Q: What does r2SCAN give for tetragonal Sr3ScPt4 (space group P4/mmm, #123) (remark: doubtful)?
A: The density of states within about 0.2 eV of the Fermi level is 0.347 states/eV per atom.

Q: What does r2SCAN give for triclinic Ag2CdSiS3Te (space group P1, #1)?
A: The energy relative to the Cm order is -6.995 meV/atom.